DFT results

PBE+D3(BJ) predicts that In₃PAsSb (Cm) (+2.25% biaxial strain in the (001) plane) has an energy relative to the unstrained cell of 7.390 meV/atom and a mean in-plane stress, positive in tension of 1.766 GPa.

DFT-PBE gives Ba₂TiSnO₆ (Fm3̄m) (remark: without LO-TO splitting) a highest zone-center phonon of 715 cm-1.